DFT results

* BeWN2 (R3m): r²SCAN formation energy -0.91 eV per atom